Calculated properties

LDA gives the point defect Ge_Sb in magnesium silver antimonide (I-4c2) (substitution level 1/8) (remark: doubtful: it includes the strain energy of another functional's geometry) a substitution energy E_sub of 0.5 eV. r2SCAN gives ZrNi5Si (P4/mmm) an a-axis length of 3.714 Å and a lattice constant c of 6.367 Å. vdW-DF-cx gives a sheet of Pt4S3Se5 (Pm) (1 layer) (remark: doubtful: it includes the strain energy of another functional's geometry) a heat of formation of -0.3 eV/atom. HSE12 predicts that a (100)-cut slab of LaIrSn3 (film thickness ~10 Å, plane indexed on the ordered lattice, Al replacing the outermost Sn atoms) has a theoretical energy band gap of 0.0 eV. SevenNet-0 (machine-learned potential) gives a neutral F vacancy in BiSF (P63mc) (24-atom cell, from the pure elements) a formation energy of 3.4 eV. HSE06 gives Ag substituting for Cu in Cu2B2SSe3 (C2) (1 in 8) a theoretical max. energy gap near EF of 2.372 eV and a theoretical HOMO-LUMO gap of 2.372 eV. LDA gives the point defect Sc_Zn (site 1 of 8) in zinc(II) sulfide (P3m1) (substitution level 1/24) (remark: doubtful: the moment doesn't fit the electron count, so bands are partly filled on this k-mesh) a total spin magnetic moment of the cell of 0.853 Bohr magnetons and a maximum atom-resolved spin moment of 0.683 Bohr magnetons. r²SCAN+D3(BJ) predicts that a RuIrCuAl(110) slab (P4mm) (t_film = 10.1 Å) has a density of states within about 0.2 eV of the Fermi energy of 0.744 states/eV per atom.